Calculated properties

| compound | space group | system | functional | remark | result |
|---|---|---|---|---|---|
| Nb5W4Co | P4/mmm | - | DFT (r2SCAN) | not the ground state; doubtful | bulk modulus 235 GPa |
| VCuTe2 | P2_1/m | collinear uudd ordering | hybrid DFT (HSE06) | - | computed band gap 0.00 eV |
| KLaI4 | P4/mmm | - | LDA+SOC | - | hole mass (harmonic mean over directions) 0.592 m_e; shear modulus (Hill average) 9.50 GPa; Young's modulus (Hill average) 25.18 GPa; elastic constant C11 44.12 GPa; elastic constant C12 30.74 GPa |
| Ti7AlN2 | Fm-3m | - | hybrid DFT (HSE06) | - | bulk modulus 181 GPa |